Computed values

r²SCAN on r²SCAN+rVV10 geometries run on bare monoclinic HfO2(-111), surface Hf atom (bonded to 6 O, and to O of the adsorbate; 0.8 Å below the adsorbate-free surface's top heavy atom; one of 2 alike) beside reacted hexafluoroacetylacetone (enol) (split into C5HF6O2 (on Hf) and H (on O)), coverage 0.76 per nm² (remark: other products may be lower) finished: initial-state Bader charge of Hf (no core hole) = 2.67 e, QTAIM charge of Hf in the presence of the core hole, including the hole's charge = 2.82 e, max–min spread in initial-state Hf 4f7/2 chemical shifts among like atoms = 0.27 eV
HISS run on zinc-blende SiGe [F-43m], interstitial Co, an ordered alloy, net spin 2 μB at charge +1 and 3 μB at charge 0 (remark: such values missed their lab check) finished: emission linewidth at 0 K for electron capture by the +1 charge state = 0.04 eV, emission bandwidth at 0 K for hole capture by a center of charge 0 = 0.05 eV
LAK on r²SCAN geometries run on a-InGaZnO (In:Ga:Zn = 2:1:1), O atom (bonded to 3 In at 2.02 to 2.12 Å), quenched structure 6, no defects (remark: such values missed their lab check; a learned potential made the glass) finished: ¹⁷O QCC (C_Q) = 2.75 MHz
r²SCAN+rVV10 run on polar orthorhombic (Pca21) Hf0.5Zr0.5O2 with N on 9.38% of the anion sites and compensating vacancies on 4.69% of the O sites, stress-free, one quasi-random Hf16Zr16O55N6 cell, single domain, axis 1 the long one and 3 along the polarization as counted from fluorite (remark: not checked against measurements; a more distorted form of the stress-free polar phase is lower) finished: stiffness tensor element c44 = 72 GPa, stiffness tensor element c55 = 72 GPa, stiffness tensor element c66 = 102 GPa
r²SCAN+rVV10 run on polar orthorhombic (Pca21) Hf0.5Zr0.5O2 with Gd on 6.25% of the cation sites and compensating vacancies on 1.56% of the O sites, (001) film at 0% biaxial strain, one quasi-random Hf15Zr15Gd2O63 cell, uniform polarization reversal with oxygen crossing the cation planes, through Pbcm (remark: this method missed its lab check; real films switch at far lower fields) finished: Ec (intrinsic, max. path slope, forward) = 17.0 MV/cm, intrinsic Ec from the steepest slope of the path (backward) = 16.1 MV/cm
r²SCAN+rVV10 run on Hf₀.₅Zr₀.₅O₂ (polar orthorhombic Pca2₁) doped with La on 6.25% of the cation sublattice and charge-balanced by vacancies on 1.56% of O sites, Hf₁₅Zr₁₅La₂O₆₃ SQS supercell, one configuration, matched to the polar phase's (001) plane at +1% biaxial strain, own lowest-energy orientation finished: average volume per cation = 34.42 Å^3, average biaxial film stress σf (compressive negative) = 2.1 GPa
B2GP-PLYP-D3(BJ)//ωB97X-D3(BJ) run on gas-phase electron-impact dissociative ionization AlF(OH)₂ + e⁻ → OH⁺ + AlF(OH) + 2e⁻ (remark: not checked against measurements) finished: 0 K thermochemical threshold energy = 18.39 eV
r²SCAN ΔSCF run on a-InGaZnO (In:Ga:Zn = 1:1:2), O atom (neighbours Zn at 1.83 Å (which has 3 O), Ga at 1.85 Å (4 O), Zn at 1.95 Å (5 O); 3.45 Å from the defect) at an O vacancy holding one H (charge -1; as H on metal; the missing O was bonded to 1 Ga and 2 Zn; nearest metals Ga at 1.8 Å, Zn at 2.0 Å, Zn at 2.6 Å, Zn at 3.2 Å and Zn at 3.7 Å) (remark: not checked against measurements; a learned potential made the glass; it may ionize in a larger cell; metals trap two of the electrons, and in HSE06 such forms are almost never as stable as charge +1; includes a lasting rearrangement of the glass; without the cell's charged background, about 0.2 eV higher per unit of positive charge) finished: XPS chemical shift ΔEb of the O 1s level relative to its mean in the defect-free film = -0.06 eV